1. tetragonal hafnium silicate (HfSiO4) in I41/amd, tetragonal, Cu_Hf, charge 0, spin 3/2, about Cs symmetry, nucleus: O with 1 Si at 1.63 Å, 1 Cu at 1.98 Å and 1 Hf at 2.27 Å, 1.98 Å from the atom with the most spin: r²SCAN on HSE06 geometries (remark: a lower, rearranged state exists; the ground state is unsure; in a test radical the isotropic part was over 25% off the all-electron value) isotropic part of the ¹⁷O hyperfine tensor -24.9 MHz, ¹⁷O anisotropic HFCC A_aniso (A∥ = A_iso + 2A_aniso) -7.23 MHz
2. baddeleyite-type hafnium oxide, (Nb_Hf + Al_Hf) complex, charge -1, spin 1/2, about C1 symmetry, nucleus: O with 1 Nb at 2.02 Å and 2 Hf at 2.08 to 2.12 Å, 2.02 Å from the atom with the most spin: hybrid DFT (HSE06) isotropic part of the ¹⁷O hyperfine tensor 3.78 MHz, ¹⁷O anisotropic HFCC A_aniso (A∥ = A_iso + 2A_aniso) -3.75 MHz, e²qQ/h for ¹⁷O -1.42 MHz, η 0.66, net spin within the atom's Voronoi cell 0.029 electrons, Np↑ − Np↓ in the atom's PAW sphere 0.003 electrons
3. monoclinic gallium oxide, (Mg_Ga + Fe_Ga) complex, charge -1, spin 5/2, on the Ga site with 6 O at a mean 2.00 Å and the Ga site with 6 O at a mean 2.00 Å, about C1 symmetry, nucleus: O with 1 Ga at 1.81 Å, 1 Fe at 1.89 Å and 1 Mg at 2.04 Å, 1.89 Å from the atom with the most spin: PBEsol on HSE06 geometries isotropic part of the ¹⁷O hyperfine tensor -13.8 MHz, ¹⁷O anisotropic HFCC A_aniso (A∥ = A_iso + 2A_aniso) -1.70 MHz, e²qQ/h for ¹⁷O -3.73 MHz, net spin within the atom's Voronoi cell 0.238 electrons
4. monoclinic zirconia in P21/c, monoclinic, (N_O + Cl_O) complex, charge -1, spin 1/2, on the O site with 4 Zr at a mean 2.21 Å and the O site with 3 Zr at a mean 2.09 Å, about C1 symmetry, nucleus: O with 4 Zr at 2.15 to 2.28 Å, 3.75 Å from the atom with the most spin: DD-PBE0 on HSE06 geometries isotropic part of the ¹⁷O hyperfine tensor -0.62 MHz, ¹⁷O anisotropic HFCC A_aniso (A∥ = A_iso + 2A_aniso) -2.46 MHz, net spin within the atom's Voronoi cell 0.024 electrons
5. sapphire (alumina), (Ge_Al + Cl_O) complex, charge -1, spin 1/2, about C1 symmetry, nucleus: O with 4 Al at 1.87 to 1.99 Å, 2.78 Å from the atom with the most spin, mean of 2 alike: DD-PBE0 on HSE06 geometries isotropic part of the ¹⁷O hyperfine tensor -57.9 MHz, ¹⁷O anisotropic HFCC A_aniso (A∥ = A_iso + 2A_aniso) -6.10 MHz, e²qQ/h for ¹⁷O 2.49 MHz, net spin within the atom's Voronoi cell 0.052 electrons
6. magnesium oxide (MgO), (H_i + Al_Mg) complex, charge +1, spin 1/2, about Cs symmetry, nucleus: O with 1 Al at 1.89 Å, 1 H at 1.98 Å and 5 Mg at 2.07 to 2.43 Å, 1.98 Å from the atom with the most spin: DD-PBE0 on HSE06 geometries (remark: this charge is never the stable one) isotropic part of the ¹⁷O hyperfine tensor -89.5 MHz, ¹⁷O anisotropic HFCC A_aniso (A∥ = A_iso + 2A_aniso) -16.8 MHz, e²qQ/h for ¹⁷O -1.50 MHz, net spin within the atom's Voronoi cell 0.097 electrons
7. tetragonal SrTiO3 in I4/mcm, Co on Ti's site, charge 0, spin 1/2, about C1 symmetry, nucleus: O with 1 Co at 1.91 Å, 1 Ti at 1.98 Å and 4 Sr at 2.66 to 2.77 Å, 1.91 Å from the atom with the most spin: hybrid DFT (HSE06) (remark: some of the distortion may be the host's own) isotropic part of the ¹⁷O hyperfine tensor 1.75 MHz, ¹⁷O anisotropic HFCC A_aniso (A∥ = A_iso + 2A_aniso) 6.63 MHz, e²qQ/h for ¹⁷O -6.47 MHz, η 0.01, net spin within the atom's Voronoi cell -0.048 electrons, l = 0 projected spin population in the atom's PAW sphere -0.001 electrons
8. rutile TiO2 in P42/mnm, Ir on Ti's site, charge +3, spin 1, about D2h symmetry, nucleus: O with 3 Ti at 1.93 to 2.01 Å, 3.5 Å from the atom with the most spin, mean of 4 alike: hybrid DFT (HSE06) (remark: the ground state is unsure) isotropic part of the ¹⁷O hyperfine tensor -0.82 MHz, ¹⁷O anisotropic HFCC A_aniso (A∥ = A_iso + 2A_aniso) -1.16 MHz, net spin within the atom's Voronoi cell 0.013 electrons, Np↑ − Np↓ in the atom's PAW sphere 0.012 electrons
9. zircon (ZrSiO4), (H_i + Y_Zr) complex, charge -1, spin 1/2, about C1 symmetry, nucleus: O with 1 Si at 1.61 Å and 2 Zr at 2.20 to 2.22 Å, 2.22 Å from the atom with the most spin: PBEsol on HSE06 geometries (remark: this charge is never the stable one) isotropic part of the ¹⁷O hyperfine tensor 5.81 MHz, ¹⁷O anisotropic HFCC A_aniso (A∥ = A_iso + 2A_aniso) -0.49 MHz, e²qQ/h for ¹⁷O -2.39 MHz, net spin within the atom's Voronoi cell 0.024 electrons
10. quartz (silica) in P3221, trigonal, (Na_i + Mg_Si) complex, charge 0, spin 1/2, about C1 symmetry, nucleus: O with 2 Si at 1.62 Å, 2.6 Å from the atom with the most spin: PBEsol on HSE06 geometries isotropic part of the ¹⁷O hyperfine tensor -7.53 MHz, ¹⁷O anisotropic HFCC A_aniso (A∥ = A_iso + 2A_aniso) -8.24 MHz, e²qQ/h for ¹⁷O -4.82 MHz, net spin within the atom's Voronoi cell 0.049 electrons
11. ordered Hf0.5Zr0.5O2 in Pc, monoclinic, (Va_O + Mg_Hf) complex, polar orthorhombic phase, Hf and Zr in alternate (001) planes, charge -1, spin 1/2, on the O site with 2 Hf and 1 Zr at a mean 2.11 Å, about C1 symmetry, nucleus: O with 2 Hf at 2.12 to 2.24 Å and 2 Zr at 2.15 to 2.23 Å, 2.23 Å from the atom with the most spin: DD-PBE0 on HSE06 geometries isotropic part of the ¹⁷O hyperfine tensor -11.1 MHz, ¹⁷O anisotropic HFCC A_aniso (A∥ = A_iso + 2A_aniso) -1.26 MHz, e²qQ/h for ¹⁷O -1.32 MHz, net spin within the atom's Voronoi cell 0.010 electrons
12. cubic yttrium oxide, (N_O + Hf_Y) complex, charge +1, spin 1/2, on the Y site with 6 O at a mean 2.28 Å, about C1 symmetry, nucleus: O with 4 Y at 2.24 to 2.32 Å, 3.04 Å from the atom with the most spin: DD-PBE0 on HSE06 geometries isotropic part of the ¹⁷O hyperfine tensor -2.22 MHz, ¹⁷O anisotropic HFCC A_aniso (A∥ = A_iso + 2A_aniso) -2.10 MHz, e²qQ/h for ¹⁷O -0.70 MHz, net spin within the atom's Voronoi cell 0.011 electrons
13. indium phosphide (InP), (Va_In + O_P) complex, charge -1, spin 1/2, about Cs symmetry, nucleus: O with 3 In at 2.18 Å, part of the defect, 4.82 Å from the atom with the most spin: r²SCAN on HSE06 geometries (remark: in a test radical the isotropic part was over 25% off the all-electron value) isotropic part of the ¹⁷O hyperfine tensor 0.30 MHz, ¹⁷O anisotropic HFCC A_aniso (A∥ = A_iso + 2A_aniso) -0.14 MHz
14. tetragonal rutile tin dioxide, Ag_Sn, charge 0, spin 1/2, about C2h symmetry, nucleus: O with 1 Ag at 2.02 Å and 2 Sn at 2.08 Å, 2.02 Å from the atom with the most spin, mean of 2 alike: hybrid DFT (HSE06) isotropic part of the ¹⁷O hyperfine tensor -19.2 MHz, ¹⁷O anisotropic HFCC A_aniso (A∥ = A_iso + 2A_aniso) -5.90 MHz, e²qQ/h for ¹⁷O 9.30 MHz, η 0.80, net spin within the atom's Voronoi cell 0.032 electrons, l = 0 projected spin population in the atom's PAW sphere 0.002 electrons
15. bixbyite In2O3 in Ia-3, vanadium (V, which isn't a vacancy) on In's site, charge 0, spin 1, on the In site with 6 O at a mean 2.19 Å, about C2 symmetry, nucleus: O with 1 V at 2.07 Å and 3 In at 2.17 to 2.25 Å, 2.07 Å from the atom with the most spin, mean of 2 alike: DD-PBE0 on HSE06 geometries isotropic part of the ¹⁷O hyperfine tensor 2.07 MHz, ¹⁷O anisotropic HFCC A_aniso (A∥ = A_iso + 2A_aniso) 1.08 MHz, e²qQ/h for ¹⁷O 1.87 MHz, net spin within the atom's Voronoi cell 0.008 electrons
16. rutile GeO2 in P42/mnm, Hg on Ge's site, charge +1, spin 1/2, about D2h symmetry, nucleus: O with 2 Ge at 1.87 to 1.94 Å and 1 Hg at 2.00 Å, 2.0 Å from the atom with the most spin, mean of 4 alike: PBEsol on HSE06 geometries isotropic part of the ¹⁷O hyperfine tensor -10.7 MHz, ¹⁷O anisotropic HFCC A_aniso (A∥ = A_iso + 2A_aniso) -8.00 MHz, e²qQ/h for ¹⁷O 10.8 MHz, net spin within the atom's Voronoi cell 0.045 electrons
17. hexagonal lanthanum oxide in P-3m1, trigonal, (Y_La + N_O) complex, charge 0, spin 1/2, on the O site with 6 La at a mean 2.73 Å, about Cs symmetry, nucleus: O with 4 La at 2.37 to 2.45 Å, 3.16 Å from the atom with the most spin: DD-PBE0 on HSE06 geometries isotropic part of the ¹⁷O hyperfine tensor -1.29 MHz, ¹⁷O anisotropic HFCC A_aniso (A∥ = A_iso + 2A_aniso) -1.64 MHz, e²qQ/h for ¹⁷O -0.53 MHz, net spin within the atom's Voronoi cell 0.010 electrons